{"compound": "one hydrogen atom introduced into the amorphous Ru₃₇Ta₃₇N₂₆ structure", "system": "in one cell, at the highest saddle of the easiest endless path, with nearby atoms Ru 1.68, Ru 1.71, Ta 1.92 Å away, without zero-point energy", "method": "PBEsol on rescaled r²SCAN geometries", "remark": "not checked against measurements; for H in metallic glasses such barriers are mostly above the measured ones; a learned potential made the glass", "E_a,perm (per atom, vs. H₂ gas) [eV]": 0.31, "E_a for diffusion [eV]": 0.84}
{"compound": "an extra F atom in amorphous Cu50Ta50", "system": "in one cell, at the highest saddle of the easiest endless path, with nearby atoms Cu 2.05, Ta 2.06, Cu 2.38 Å away, without zero-point energy", "method": "RPBE on rescaled r²SCAN geometries", "remark": "not checked against measurements; for H in metallic glasses such barriers are mostly above the measured ones; a learned potential made the glass", "E_a,perm (per atom, vs. F₂ gas) [eV]": -0.77, "E_a for diffusion [eV]": 0.93}
{"compound": "an extra He atom in amorphous MoN", "system": "in one cell, at the highest saddle of the easiest endless path, with nearby atoms Mo 1.89, N 1.92, N 2.14, N 2.16, Mo 2.19, Mo 2.30, Mo 2.32 Å away, without zero-point energy", "method": "RPBE on rescaled r²SCAN geometries", "remark": "not checked against measurements; an unconverged hop may be higher; the chain of hops may not join up in DFT; for H in metallic glasses such barriers are mostly above the measured ones; a learned potential made the glass", "E_a,perm per atom (He gas reference) [eV]": 3.98, "E_a for diffusion [eV]": 3.10}
{"compound": "an extra N atom in amorphous Ti35Al15N50", "system": "in one cell, at the highest saddle of the easiest endless path, with nearby atoms Al 1.87, Ti 1.91, Ti 1.91, Ti 2.19 Å away, without zero-point energy", "method": "RPBE on rescaled r²SCAN geometries", "remark": "not checked against measurements; exchange with the host's own atoms wasn't searched, and may be easier; for H in metallic glasses such barriers are mostly above the measured ones; a learned potential made the glass", "E_a,perm (per atom, vs. N₂ gas) [eV]": 1.09, "E_a for diffusion [eV]": 2.90}